Q: What does HSE06 on r²SCAN+rVV10 geometries give for Ta in place of Hf paired with N in place of O at the 180° domain wall on (010) in polar orthorhombic (Pca21) Hf0.5Zr0.5O2 (with the tetragonal pattern reversed and the polar layers in register, which is locally Pbca, cations ordered in planes that alternate along c, charge 0, defect at (0, 0, 0) and (0.25, -0.25, 0.25) of the non-polar parent's cell, 3-fold O site, one defect per 53 Å² of wall) (remark: not checked against measurements)?
A: The binding energy to the wall (positive if they attract) is 0.089 eV and the size of its energy difference between the two domains is 0.001 eV.

Q: What does r²SCAN+rVV10 give for a substitutional N atom occupying the O site at the (11-20) wall between 180° domains in R3c LiNbO3 (Y-type wall, q = -1, defect at (0.875, 0.25, 0.625) in the rhombohedral cell of the paraelectric parent, 82 Å² of wall per defect) (remark: not checked against measurements; uncorrected for its images' field, which can attract the wall)?
A: The binding energy to the wall (positive if they attract) is 0.083 eV and the size of its energy difference between the two domains is 0.000 eV.

Task: estimate the PBEsol on r²SCAN+rVV10 geometries result for Al in place of Hf at the head-to-tail 90° domain wall on (011) in polar orthorhombic (Pca21) Hf0.5Zr0.5O2 (a twin that exchanges b and c, by the operation (a,c,b), cations ordered in planes that alternate along a, charge -1, defect at (0, 0, 0) of the non-polar parent's cell, one defect per 75 Å² of wall) (remark: not checked against measurements; the periodic cell distorts the wall's potential step; the wall slides freely from some places; uncorrected for its images' field, which can attract the wall).
Answer: binding energy to the wall (positive if they attract) 0.251 eV

Q: What does r²SCAN+rVV10 give for substitutional Gd_Zr defect at the (100) 180° domain wall of Pca2_1 ZrO2 (with the tetragonal pattern reversed and the polar layers in register, charge -1, defect at (0, 0, 0) of the non-polar parent's cell, one defect per 51 Å² of wall) (remark: not checked against measurements; uncorrected for its images' field, which can attract the wall)?
A: The binding energy to the wall (positive if they attract) is 0.166 eV and the size of its energy difference between the two domains is 0.001 eV.

Task: estimate the r²SCAN on r²SCAN+rVV10 geometries result for an O-site vacancy at the (100)-plane 180° domain wall in Pca2₁ orthorhombic HfO2 (with the tetragonal pattern reversed and the polar layers in register, charge 0, defect at (0.25, 0.25, 0.25) of the non-polar parent's cell, 4-fold O site, one defect per 51 Å² of wall) (remark: not checked against measurements).
Answer: binding energy to the wall (positive if they attract) 0.096 eV and size of its energy difference between the two domains 0.000 eV

Task: estimate the r²SCAN+rVV10 result for Ca_Ga substitutional defect at the 180° DW on (21-30) in wz-GaN (array of kinks spaced 2.5 cells apart on an IDB*, wall moves as the kinks move, defect of charge -1, wall area 87 Å²/defect) (remark: not checked against measurements; uncorrected for its images' field, which can attract the wall).
Answer: binding energy to the wall (positive if they attract) 0.205 eV and size of its energy difference between the two domains 0.000 eV

Task: estimate the LDA on r²SCAN+rVV10 geometries result for substitutional F_O defect at the (100) 180° domain wall of Pca2_1 Hf0.5Zr0.5O2 (with the tetragonal pattern reversed and the polar layers in register, cations ordered in planes that alternate along c, charge +1, defect at (0.25, 0.75, 0.25) of the non-polar parent's cell, 3-fold O site, one defect per 51 Å² of wall) (remark: not checked against measurements; uncorrected for its images' field, which can attract the wall).
Answer: binding energy to the wall (positive if they attract) 0.268 eV and size of its energy difference between the two domains 0.004 eV

Q: What does HSE06 on r²SCAN+rVV10 geometries give for Sc_Al–O_N pair at the 180° (10-10) domain wall in wurtzite AlN (zigzag inversion domain boundary IDB*, charge state +1, defect at fractional coordinates (0.333, 0.667, 0) and (-0.333, 0.333, 0) of the non-polar parent cell, one defect per 93 Å² of wall) (remark: not checked against measurements; uncorrected for its images' field, which can attract the wall)?
A: The binding energy to the wall (positive if they attract) is 0.207 eV and the size of its energy difference between the two domains is 0.000 eV.